Computed values

gaseous LaCp(SiH3), name: (cyclopentadienyl)(silyl)lanthanum
functional: ωB97M-V//ωB97X-D3(BJ)
remark: not checked against measurements
adiabatic ionization energy (the cation is rearranged): 4.76 eV